Calculated properties

According to DFT (r2SCAN), a self-trapped hole polaron in potassium hydride in #225 has a self-trapping energy E_ST of 0.85 eV, an energy level above the valence band maximum of 3.92 eV and a lattice deformation energy of 3.07 eV.
At the r2SCAN+rVV10 level, a self-trapped hole in SrLaAsSe in R3m (remark: no self-trapped carrier was found) shows a self-trapping energy E_ST of 0.00 eV.
At the DFT (r2SCAN) level, an electron trapped by its own lattice distortion in beta-hafnium molybdate shows a self-trapping energy E_ST of 0.57 eV, an energy level below the conduction band minimum of 1.50 eV, a lattice deformation energy of 0.93 eV and a hopping activation energy E_a of 0.24 eV.
According to DFT (r2SCAN), an electron trapped by its own lattice distortion in alpha-niobium dioxide in #88 (remark: The perfect crystal gains by a distortion that a defect or a carrier set off in another calculation, so it is probably unstable at 0 K, and these numbers are for the undistorted form) has a self-trapping energy E_ST of 0.05 eV, an energy level below the conduction band minimum of 0.42 eV and a lattice deformation energy of 0.37 eV.
At the DFT (r2SCAN) level, an electron trapped by its own lattice distortion in CaAl2O7B2 in #167 shows a self-trapping energy E_ST of 0.39 eV, an energy level below the conduction band minimum of 2.95 eV, a lattice deformation energy of 2.56 eV and a hopping activation energy E_a of 0.39 eV.
At the r2SCAN+rVV10 level, an electron trapped by its own lattice distortion in PbC12N4H10Br2 in #2 (remark: no self-trapped carrier was found) shows a self-trapping energy E_ST of 0.00 eV.
According to r2SCAN+rVV10, a self-trapped electron in Sb2Se3 in C2/m (remark: no self-trapped carrier was found) has a self-trapping energy E_ST of 0.00 eV.
According to DFT (r2SCAN), an electron trapped by its own lattice distortion in alpha-magnesium silver antimonide (remark: no self-trapped carrier was found) has a self-trapping energy E_ST of 0.00 eV.
According to DFT (r2SCAN), a self-trapped hole polaron in CdAg2O4 in #88 (remark: no self-trapped carrier was found) has a self-trapping energy E_ST of 0.00 eV.
According to DFT (r2SCAN), a self-trapped hole in K2TiO3 in Cmcm has a self-trapping energy E_ST of 0.72 eV, an energy level above the valence band maximum of 2.30 eV and a lattice deformation energy of 1.58 eV.
According to DFT (r2SCAN), a self-trapped hole in MgSO4·H2O in C2/c has a self-trapping energy E_ST of 0.91 eV, an energy level above the valence band maximum of 2.28 eV and a lattice deformation energy of 1.37 eV.
According to DFT (r2SCAN), a self-trapped hole in Lu2SiO5 in P21/c has a self-trapping energy E_ST of 0.69 eV, an energy level above the valence band maximum of 2.18 eV and a lattice deformation energy of 1.49 eV.
At the r2SCAN+rVV10 level, a self-trapped hole in Ba3Sr3Sb2N2 in P63/mmc (remark: no self-trapped carrier was found) shows a self-trapping energy E_ST of 0.00 eV.
According to r2SCAN+rVV10, a self-trapped hole in Cd4Te3Se in P-43m (remark: no self-trapped carrier was found) has a self-trapping energy E_ST of 0.00 eV.
According to DFT (r2SCAN), a self-trapped hole polaron in Y7LaO12 in #15 has a self-trapping energy E_ST of 0.56 eV, an energy level above the valence band maximum of 1.66 eV and a lattice deformation energy of 1.10 eV.
At the DFT (r2SCAN) level, an electron trapped by its own lattice distortion in spinel MgY2S4 in #227 (remark: no self-trapped carrier was found) shows a self-trapping energy E_ST of 0.00 eV.
At the DFT (r2SCAN) level, an electron trapped by its own lattice distortion in Ga6Ba2O11 in #58 (remark: no self-trapped carrier was found) shows a self-trapping energy E_ST of 0.00 eV.
At the r2SCAN+rVV10 level, an electron trapped by its own lattice distortion in bismuth diselenide in #12 (remark: no self-trapped carrier was found) shows a self-trapping energy E_ST of 0.00 eV.
According to DFT (r2SCAN), an electron trapped by its own lattice distortion in tetragonal potassium hydrogen difluoride (remark: no self-trapped carrier was found) has a self-trapping energy E_ST of 0.00 eV.
According to DFT (r2SCAN), a self-trapped hole polaron in rutile zinc difluoride has a self-trapping energy E_ST of 0.93 eV, an energy level above the valence band maximum of 2.51 eV, a lattice deformation energy of 1.58 eV and a hopping activation energy E_a of 0.34 eV.
At the DFT (r2SCAN) level, a self-trapped hole polaron in H-type lanthanum disilicate shows a self-trapping energy E_ST of 1.06 eV, an energy level above the valence band maximum of 2.37 eV and a lattice deformation energy of 1.31 eV.
At the DFT (r2SCAN) level, an electron trapped by its own lattice distortion in cubic perovskite potassium magnesium trifluoride (remark: no self-trapped carrier was found) shows a self-trapping energy E_ST of 0.00 eV.
According to DFT (r2SCAN), an electron trapped by its own lattice distortion in calcium magnesium silicide in #62 (remark: no self-trapped carrier was found) has a self-trapping energy E_ST of 0.00 eV.
According to r2SCAN+rVV10, a self-trapped hole polaron in CuLa3SiSe7 in #173 has a self-trapping energy E_ST of 0.02 eV, an energy level above the valence band maximum of 0.37 eV and a lattice deformation energy of 0.35 eV.
According to r2SCAN+rVV10, an electron trapped by its own lattice distortion in GaCuLa2Se5 in #36 (remark: no self-trapped carrier was found) has a self-trapping energy E_ST of 0.00 eV.
At the DFT (r2SCAN) level, a self-trapped hole polaron in Sc3YSe6 in #11 (remark: no self-trapped carrier was found) shows a self-trapping energy E_ST of 0.00 eV.
According to DFT (r2SCAN), an electron trapped by its own lattice distortion in beryllia in #136 (remark: no self-trapped carrier was found) has a self-trapping energy E_ST of 0.00 eV.
At the DFT (r2SCAN) level, a self-trapped hole in Cu2BeSiSe4 in I-42m (remark: no self-trapped carrier was found) shows a self-trapping energy E_ST of 0.00 eV.
At the DFT (r2SCAN) level, a self-trapped electron in K2(OH)Br in P21/m (remark: no self-trapped carrier was found) shows a self-trapping energy E_ST of 0.00 eV.
According to r2SCAN+rVV10, a self-trapped hole in CdZn4Te4S in Imm2 (remark: no self-trapped carrier was found) has a self-trapping energy E_ST of 0.00 eV.
At the DFT (r2SCAN) level, a self-trapped hole polaron in AlYF6 in #225 shows a self-trapping energy E_ST of 1.68 eV, an energy level above the valence band maximum of 4.11 eV, a lattice deformation energy of 2.43 eV and a hopping activation energy E_a of 0.35 eV.
According to DFT (r2SCAN), a self-trapped hole in Sr3GaN3 in P63/m has a self-trapping energy E_ST of 0.01 eV.